Task: estimate the HSE06 hybrid DFT result for ordered CaGa0.5Al0.5 in Cmcm, No. 63.
Answer: density of states within about 0.2 eV of the Fermi energy 0.431 states/eV per atom